First-principles data

compound; case; theory; remark; fluorine binding energy with respect to interstitial F 6.3 Å into amorphous InGaZnO₄ (positive = bound), Fermi level at the valence-band maximum of amorphous InGaZnO₄ [eV]; E_b (positive if bound) vs. interstitial F 6.3 Å into amorphous InGaZnO₄, E_F at mid-gap of amorphous InGaZnO₄ [eV]
substitutional tin (Sn_Ga) with additional fluorine near the a-Al₂O₃/a-InGaZnO₄ heterointerface; 0.6 angstroms inside the InGaZnO₄ (amorphous) from interface 1; r²SCAN; "one site in one model; not checked against measurements"; -1.72; -0.94